Computed values

PBEsol on HSE06 geometries predicts that a substitutional Li impurity at the Ga site (Li_Ga) in alpha-GaN (charge +1, spin 3/2, about Cs symmetry, nucleus: Ga with 4 N at 1.93 to 1.96 Å, 1.96 Å from the atom with the most spin, mean of 2 alike) (remark: a lower, rearranged state exists; the ground state is unsure; the isotropic part lacks core polarization) has a ⁶⁹Ga isotropic hyperfine coupling of -24.4 MHz and an anisotropic part (A∥ − a_iso)/2 of the ⁶⁹Ga hyperfine interaction of 0.76 MHz.